Q: What does r2SCAN give for monoclinic gadolinium hafnate (#12)?
A: The vibrational free energy at 50 K is 59 meV per atom, the vibrational free energy at 100 K is 57 meV per atom, the vibrational free energy at 200 K is 44 meV per atom, the vibrational free energy at 298 K is 24 meV per atom, the vibrational free energy at 600 K is -76 meV per atom and the vibrational free energy at 1000 K is -265 meV per atom.

Q: What does r2SCAN+U give for rhombohedral CoAlO3 (#148)?
A: The vibrational free energy at 50 K is 91 meV per atom, the vibrational free energy at 100 K is 90 meV per atom, the vibrational free energy at 200 K is 87 meV per atom, the vibrational free energy at 298 K is 79 meV per atom, the vibrational free energy at 600 K is 23 meV per atom and the vibrational free energy at 1000 K is -105 meV per atom.